Calculated properties

crystal & space group & system & theory & remark & result \\
\hline
delafossite AgInO2 & R-3m & Fe substituting for In, 1 in 7 & r²SCAN & doubtful: the run may have ended in a false, metastable or unconverged electronic or spin state & lattice constant a 3.231 angstrom; unit-cell parameter c 18.90 angstrom; mean distance between the dopant and its 6 nearest neighbours 1.960 angstrom; change in average atomic volume -3.841 % \\
BaPd6Si4 & P-6m2 & - & r²SCAN & - & lattice constant a 7.108 angstrom; unit-cell parameter c 4.083 angstrom \\
GdNbO4 & C2/c & Ti at the Gd position, sublattice concentration 1/4 & GGA-PBEsol & - & lattice constant a 6.968 angstrom; unit-cell edge length b 10.80 angstrom; unit-cell parameter c 5.040 angstrom; mean distance between the dopant and its 8 nearest neighbours 2.215 angstrom; change in average atomic volume -4.717 % \\
Cu2CdSnS2Se2 & Fmm2 & Ga at the Sn position, sublattice concentration 1/4 & r²SCAN & - & lattice constant a 7.997 angstrom; unit-cell edge length b 8.038 angstrom; unit-cell parameter c 11.16 angstrom; mean distance between the dopant and its 4 nearest neighbours 2.366 angstrom; change in average atomic volume -1.687 % \\
ordered Cd0.5Hg0.25Zn0.25Se & Amm2 & Sb at the Cd position, sublattice concentration 1/8 & r²SCAN & - & lattice constant a 4.228 angstrom; unit-cell edge length b 8.559 angstrom; unit-cell parameter c 12.33 angstrom; mean distance between the dopant and its 4 nearest neighbours 2.790 angstrom; change in average atomic volume 1.753 % \\
HfNi2Si2 & I4/mmm & Pt at the Ni position, sublattice concentration 1/10 & r²SCAN & - & lattice constant a 3.744 angstrom; unit-cell parameter c 9.678 angstrom; mean distance between the dopant and its 4 nearest neighbours 2.361 angstrom; change in average atomic volume 1.970 % \\
SbAs2Se6 & C2/c & Sn at the As position, sublattice concentration 1/8 & GGA-PBEsol & - & lattice constant a 13.87 angstrom; unit-cell edge length b 10.44 angstrom; unit-cell parameter c 6.890 angstrom; mean distance between the dopant and its 6 nearest neighbours 2.785 angstrom; change in average atomic volume 1.232 % \\
Mn3Fe2Ge3 & P63/mcm & - & r²SCAN & - & lattice constant a 7.188 angstrom; unit-cell parameter c 4.897 angstrom \\
Au5In2 & C2/c & - & GGA-PBEsol & - & lattice constant a 13.14 angstrom; unit-cell edge length b 5.136 angstrom; unit-cell parameter c 7.553 angstrom; volumetric mass density 15.89 g/cm3; average nearest-neighbor distance ⟨dNN⟩ 2.860 angstrom; angle β between the conventional lattice vectors a and c 95.19 ° \\
tetragonal LaVO4 & - & Sb at the vanadium position, sublattice concentration 1/6 & r²SCAN & - & lattice constant a 7.485 angstrom; unit-cell parameter c 6.616 angstrom; mean distance between the dopant and its 4 nearest neighbours 1.872 angstrom; change in average atomic volume 1.631 % \\
Ta4CoNi & Cmme & - & r²SCAN & - & lattice constant a 4.905 angstrom; unit-cell edge length b 8.701 angstrom; unit-cell parameter c 8.668 angstrom; volumetric mass density 15.11 g/cm3; average nearest-neighbor distance ⟨dNN⟩ 2.550 angstrom; Ta–neighbour distance averaged over the 15 closest atoms 2.978 angstrom \\
ordered CdS0.2Te0.8 & Cm & Sb at the Te position (site 2 of 2), sublattice concentration 1/12 & r²SCAN & - & lattice constant a 7.836 angstrom; unit-cell edge length b 22.73 angstrom; unit-cell parameter c 4.522 angstrom; mean distance between the dopant and its 4 nearest neighbours 2.763 angstrom; change in average atomic volume -0.195 % \\